PBEsol ΔSCF on r²SCAN+rVV10 geometries gives a Mo atom (bonded to 2 O and 2 Cl, and to As of the surface) of intact adsorbed MoO2Cl2 on pristine In0.5Ga0.5As(110) (at a coverage of 0.69/nm²) (remark: not checked against measurements; the alloy is an ordered stand-in; less sure, as electrons probably drifted into a level that the hole pulls down; less sure for a transition metal in a compound) a core-level Mo 3d5/2 binding-energy shift (relative to Mo bonded to 2 O and 2 Cl in gaseous MoO2Cl2) of -3.62 eV. r²SCAN ΔSCF on r²SCAN+rVV10 geometries predicts that a Mo atom (in C8H19MoN2S; bonded to 2 N and S, and to O of the surface) of the adsorbed product of the step O-Mo(NtBu)2(NMe2)* + H2S → O-Mo(NtBu)2(SH)* + HNMe2 (earlier: Mo(NtBu)2(NMe2)2 binds at O-H and loses NMe2 as HNMe2) on α-cristobalite SiO2(101) with 4.9 Q³ silanols/nm² (at a coverage of 0.61/nm²) (remark: not checked against measurements; the product may have lower forms; less sure for a transition metal in a compound) has a core-level Mo 3d5/2 binding-energy shift (relative to Mo bonded to 4 N in gaseous Mo(NtBu)2(NMe2)2) of 1.08 eV, an initial-state part of the Mo 3d5/2 shift (relative to Mo bonded to 4 N in gaseous Mo(NtBu)2(NMe2)2) of 1.48 eV and a final-state (screening) part of the Mo 3d5/2 shift (relative to Mo bonded to 4 N in gaseous Mo(NtBu)2(NMe2)2) of -0.40 eV. RPBE ΔSCF on r²SCAN+rVV10 geometries predicts that a Mo atom (in Cl2MoO; bonded to O and 2 Cl, and to 3 Si and 2 Co of the surface) of reacted MoOCl4 (split into Cl2MoO (on Co and Si), Cl (on Si) and Cl (on Co and Si)) on bare CoSi2(111), ending in a Si-Co-Si trilayer (coverage 0.91 per nm²) (remark: not checked against measurements; other products may be lower; less sure for a transition metal in a compound) has a core-level Mo 3d5/2 binding-energy shift (relative to Mo bonded to O and 4 Cl in gaseous MoOCl4, after adding the adsorbate-free surface's work function) of -6.15 eV. RPBE ΔSCF on r²SCAN+rVV10 geometries predicts that a Mo atom (bonded to O and 4 Cl, and to 2 Co of the surface) of intact adsorbed MoOCl4 on bare (0001)-oriented cobalt surface (at a coverage of 1.19/nm²) (remark: not checked against measurements; at best metastable, as a reacted form is lower; about the mean of a spin-split line; less sure for a transition metal in a compound) has a core-level Mo 3d5/2 binding-energy shift (relative to Mo bonded to O and 4 Cl in gaseous MoOCl4, after adding the adsorbate-free surface's work function) of -6.15 eV.